Simulation summary

Mo3B4 [#71], cell parameters taken from Ta3B4 / r2SCAN / nearest-neighbor distance averaged over all atoms 2.064 Å / mean first-shell distance at the Mo site 2.420 Å
Zr3Pd4As4 [#121], cell parameters taken from Zr3Pd4Sb4 / r2SCAN / nearest-neighbor distance averaged over all atoms 2.688 Å / mean bond length between the As site and its 4 nearest neighbours 2.737 Å
zinc-blende ZnTe, +4.5% shear, axes [001] and [110] / r2SCAN / nearest-neighbor distance averaged over all atoms 2.628 Å / d_min(Te–first shell) 2.628 Å / longest Te bond length in the first coordination shell 2.669 Å
NaNCO [#148], cell parameters taken from AgNCO / r2SCAN / nearest-neighbor distance averaged over all atoms 1.476 Å